Simulation summary

At the DFT-HSE06 level, Au$_{3}$BiS$_{3}$ (R3c) shows a calculated minimum direct band gap of 1.96 eV. At the r²SCAN+D4 level, red mercury(II) iodide shows a calculated minimum direct band gap of 1.52 eV. Measurements on it find a band gap of 2.13 eV (tetragonal, 298 K). According to DFT-HSE06, Cs$_{2}$F$_{5}$Y (P4/mmm) has a calculated minimum direct band gap of 8.21 eV. At the DFT-HSE06 level, Cs2MgAs2 (Ibam) shows a calculated minimum direct band gap of 1.10 eV. According to DFT-HSE06, ErSI (Pmmn) (remark: 4f levels left out) has a calculated minimum direct band gap of 3.39 eV. At the DFT-HSE06 level, Sr$_{2}$CmTaO$_{6}$ (P2$_{1}$) shows a calculated minimum direct band gap of 5.80 eV. At the DFT-HSE06 level, Li$_{3}$O$_{3}$Rh (P1) shows a calculated minimum direct band gap of 3.70 eV. At the DFT-PBE level, AuRb$_{3}$Sn$_{4}$ (Pmmn) shows a calculated minimum direct band gap of 0.87 eV.